Formula	Space group	Case	Functional	Remark	Result
Zr2ZnN	P63/mmc	-	r2SCAN, from the Fermi surface	-	directionally averaged Drude plasma energy 3.76 eV
AlScMgO₄	R3m	-	r2SCAN	-	calculated energy band gap 5.07 eV
Al₄Te₂Se₃	C2/m	-	r2SCAN+rVV10	-	E_f -0.56 eV atom⁻¹
In3SbTe2	Immm	-	r2SCAN+rVV10	-	majority-minus-minority spin polarisation of the current 0.00 %; r.m.s. velocity on the Fermi surface 11.66 10⁵ m/s; min. plasma freq. over all directions 5.45 eV; ρλ figure of merit 17.3 10⁻¹⁶ Ω m²; ρλ along the best axis 14.8 10⁻¹⁶ Ω m²; resistivity × electron MFP, worst axis 19.7 10⁻¹⁶ Ω m²
Sc₃AsTe₃	I4₁32	temperature: 300, grain: 20	Boltzmann equation in PET-MAD, on a structure that the potential relaxed and DFT didn't	without scattering by electrons	κ_lat along the b axis at 300 K from the phonon Boltzmann equation with a machine-learned potential 3.31 W/mK; lattice thermal conductivity along the c axis at 300 K (BTE, MLIP) 3.31 W/mK; mean phonon thermal conductivity κ_ph at 300 K and 20 nm grain size from the Boltzmann transport equation with a machine-learned interatomic potential 1.08 W/mK
Zn₃CdO₄	P3m1	-	r2SCAN	-	E_f -1.49 eV atom⁻¹
MnZn₃Se₄	P4̄3m	-	HSE06	-	calculated E_g (direct) 2.46 eV; calculated electronic band gap E_g with SOC included 2.40 eV
Ag₂RuSc₈ (201̄) surface	C2/m	-	r2SCAN	-	E_vac − E_F 3.43 eV
Au₅Sr₇	C2/m	-	r2SCAN+rVV10	-	minimum plasma frequency over polarization directions 2.33 eV; intermediate-to-maximum principal plasma frequency ratio 0.95; solar absorptance α_s (flat surface) 37 %; luminous transmittance in daylight (10 nm film) 48 %; LSPR quality factor −ε′/ε″ (λ = 633 nm) 0.97; reflectivity R(λ = 633 nm) 68 %
CsMo6Se7	R-3	-	r2SCAN	-	atomic volume 24.6 A^3/atom
Hf2SeS5	Pm	-	r2SCAN+rVV10	-	shear modulus 24 GPa; elastic modulus (E) 62 GPa
GaVO4	Cmcm	temperature: 300	r2SCAN+U	-	lattice thermal conductivity along the c axis at 300 K (BTE, r2SCAN+U) 11.05 W/mK